Calculated properties

crystal; system; functional; remark; d_H-C (new bond, product state) [Å]; d_Mo-N (new bond, product state) [Å]
amorphous Si2N2O substrate exposing 1.7 NH2, 3.4 OH and 3.4 NH sites per square nanometer; reaction N-H* + Mo(PhEt)2 → N-Mo(PhEt)(PhEt·H)* (Mo(PhEt)2 = bis(ethylbenzene)molybdenum), surface cell area 1.18 nm²; r²SCAN+rVV10; "its edge-sharing tetrahedra may be unusually reactive; one patch of a glass that a learned potential made; the slab has a lower form"; 1.26; 2.24